According to PBE, MnNbS₄ in Amm2 (+1.6% biaxial strain in the (100) plane) has a largest on-site spin moment of 2.919 μB.
At the PW91 level, La2MnAlO6 in P4/mmm shows a largest on-site spin moment of 3.139 μB.
At the r2SCAN level, Na3VS2O9 in P21/m shows a largest on-site spin moment of 1.870 μB.
According to PBEsol, SrPbCrNbO₆ in F-43m has a largest on-site spin moment of 2.510 μB.